Calculations on a Ga atom (bonded to 4 O; 3.83 Å from the defect) at an O vacancy (charge +2; the missing O was bonded to 2 Ga and 1 Zn; nearest metals Ga at 2.3 Å, Zn at 2.6 Å, Ga at 3.0 Å, Ga at 3.4 Å and Zn at 3.4 Å) in InGaZnO$_4$ (amorphous) with r2SCAN meta-GGA (remark: not checked against measurements; a learned potential made the glass; without the cell's charged background, about 0.2 eV higher per unit of positive charge; with the core hole its sign may differ) yield an initial-state Ga 1s core-level binding energy shift relative to the Ga average in the defect-free film of 0.37 eV and a Ga 1s binding energy shift without final-state effects, relative to the same atom in the absence of the defect of -0.03 eV.